Simulation summary

Within GGA-PBEsol, Ag₂HgHfSTe₃ (space group Cm) is found to have a formation energy of -0.3 eV per atom.
Within mBEEF, spinel cadmium aluminate (space group Fd3̄m) is found to have a volume of 11 Å³ per atom.
Within HSEsol, silicon carbide (SiC) (space group P3m1) is found to have a calculated smallest direct gap of 3.808 eV. Experimentally, SiC (3C, F-43m) has a smallest direct gap of 6.0 eV (298 K).
Within HSE, Cs2SbOCl5 (space group I4mm) is found to have a mean electron effective mass of 0.76 electron masses.
ordered Hf₀.₅Ti₀.₅SiO₄ (space group C222) (-2.25% uniaxial strain along [010]) was studied in GGA-PBEsol (remark: doubtful: two programs disagree under PBEsol), where its mean lattice thermal conductivity at 300 K equals 5.996 W/(m K) and its mean lattice thermal conductivity at 300 K with a single isotope of each element equals 6.007 W/(m K).
Cd₃Zr (space group P4/mmm) was studied in rSCAN, where its formation energy equals -0.1 eV per atom.
Within GGA-PBEsol, Ga₄NAs₂P (space group P3m1) is found to have a volume of 19 Å³ per atom.
Within GGA-PBEsol, ordered V₃Mo₀.₅W₁.₅ (space group Amm2) is found to have a density of states within about 0.4 eV of the Fermi level of 1.035 states/eV per atom, a highest zone-centre vibration of the computed cell of 300.8 cm⁻¹ and an energy of mixing from V3W2 and V3Mo2 in the I4/mmm structure of 1.095 meV/atom.
Within LDA, PdMn₇ (space group Fm3̄m) (-3% biaxial strain in the (001) plane) (remark: doubtful) is found to have a volume of 10 Å³ per atom.
Within r²SCAN, NiAuSn (space group I4/mmm) (+1.5% uniaxial strain along [100], other dimensions held) is found to have a mean distance to the nearest neighbour of 2.678 Å, a shortest distance from Ni to its first shell of neighbours of 2.655 Å and a longest distance from Ni to its first shell of neighbours of 2.894 Å.
Ba₄PtP (space group P2/m) (+1% biaxial strain in the (010) plane) was studied in HSE, where its lowest optical phonon at the zone centre (negative if imaginary) equals 46.13 cm⁻¹.
ordered Rb₀.₅K₀.₅ZnBi (space group P3̄m1) was studied in GGA-PBEsol, where its shear modulus (Hill average) equals 14.97 GPa, its Young's modulus (Hill average) equals 37.04 GPa, its elastic constant C11 equals 67.63 GPa, its elastic constant C12 equals 26.38 GPa, its elastic constant C13 equals 6.81 GPa and its elastic constant C33 equals 26.73 GPa.